First-principles data

Ba6CdSn3Nb2O18 [#107]
functional: HSE06
remark: or more
hole mass in HSE06, in the heaviest direction: 50 mₑ